PET-MAD-S 1.6 (machine-learned potential) gives MoW6 (C2/m, monoclinic) a lowest zone-center optical phonon frequency (negative if imaginary) of 88.33 cm⁻¹.
DFT (PBE) gives MoW2Si6 (Fmmm, orthorhombic) a lowest zone-center optical phonon frequency (negative if imaginary) of 135.7 cm⁻¹.
DFT (PBEsol) gives TaHfC2 (P4/mmm, tetragonal) a lowest zone-center optical phonon frequency (negative if imaginary) of 162.7 cm⁻¹.
DFT (PBEsol) predicts that CdInAlO4 (R3m) has a lowest zone-center optical phonon frequency (negative if imaginary) of 68.68 cm⁻¹.
SevenNet-l3i5 (machine-learned potential) predicts that TiPtNiAl3 (Amm2) (remark: doubtful: it relaxed to a cell whose proportions differ from the given one's by over 8%) has a lowest zone-center optical phonon frequency (negative if imaginary) of 103.5 cm⁻¹.
PET-OMat-S (machine-learned potential) gives MoTi3CN (Imm2, orthorhombic) a lowest zone-center optical phonon frequency (negative if imaginary) of 144.0 cm⁻¹.
Stillinger-Weber (force field) gives Zn3SSeTe (Cm) a lowest zone-center optical phonon frequency (negative if imaginary) of 91.41 cm⁻¹.
PET-OMAD-S (machine-learned potential) predicts that TiZr2HfN2 (Amm2, orthorhombic) has a lowest zone-center optical phonon frequency (negative if imaginary) of -87.23 cm⁻¹.